{"formula": "carborundum (SiC)", "sg": "P63mc, no. 186", "case": "substitutional F on the C site at the Si core of the basal 30° Shockley partial dislocation, 4H polytype, Burgers vector 1/3⟨1-100⟩, line along ⟨11-20⟩, glide plane (0001), core structure: glide set, with its core atoms paired along the line, one defect per 12.3 Å of line", "xc": "r2SCAN meta-GGA", "remark": "not checked against measurements", "core-site defect level (+1/-1) above bulk Ev [eV]": 1.97, "(+3/+1) transition level above the bulk valence band maximum for the defect in bulk material [eV]": 0.74, "(+1/0) transition level above the bulk valence band maximum for the defect in bulk material [eV]": 2.42, "(0/-1) transition level above the bulk valence band maximum for the defect in bulk material [eV]": 2.60}
{"formula": "gallium mononitride (GaN)", "sg": "P63mc, no. 186", "case": "Ga-site Ge at a c-type TSD, pure screw, b = [0001] along its own line, minimum-energy core found, single defect in a cell 10.4 Å long along the line", "xc": "r2SCAN meta-GGA", "remark": "not checked against measurements", "core-site defect level (+1/-1) above bulk Ev [eV]": 2.18}
{"formula": "gallium monoarsenide (GaAs)", "sg": "F-43m, no. 216", "case": "substitutional S on the As site at the As-core 90° Shockley partial, Burgers vector 1/6⟨112⟩, line along ⟨110⟩, glide plane (111), core structure: glide set, with the double-period reconstruction, one defect per 16.0 Å of line", "xc": "r2SCAN meta-GGA", "remark": "not checked against measurements; includes the potential of a charged line, which depends on the cell", "core-site defect level (-1/-3) above bulk Ev [eV]": 0.62}
{"formula": "Si", "sg": "Fd-3m", "case": "Nb on Si's site at the Frank partial of vacancy type, Burgers vector 1/3⟨111⟩, line along ⟨110⟩, fault plane (111), core structure: 5/7 ring, with every atom fourfold, one defect per 15.4 Å of line", "xc": "r2SCAN meta-GGA", "remark": "not checked against measurements", "(+1/0) transition level above the bulk valence band maximum for the defect in bulk material [eV]": 0.21, "(0/-1) transition level above the bulk valence band maximum for the defect in bulk material [eV]": 0.39}
{"formula": "AlN", "sg": "P63mc", "case": "N vacancy at the threading edge (a-type) dislocation, Burgers vector 1/3⟨11-20⟩, line along [0001], glide plane (1-100), core structure: 4 ring, one defect per 10.0 Å of line", "xc": "HSE06 on r²SCAN geometries", "remark": "not checked against measurements", "(+3/+2) transition level above the bulk valence band maximum for the defect in bulk material [eV]": 0.79, "(+2/+1) transition level above the bulk valence band maximum for the defect in bulk material [eV]": 0.89, "(+1/0) transition level above the bulk valence band maximum for the defect in bulk material [eV]": 4.23, "(0/-1) transition level above the bulk valence band maximum for the defect in bulk material [eV]": 4.75, "(-1/-2) transition level above the bulk valence band maximum for the defect in bulk material [eV]": 5.45}